LAK predicts that V4Pd5Pt3 (space group C2) (remark: doubtful: it includes the strain energy of another functional's geometry) has a formation enthalpy of -0.33 eV/atom.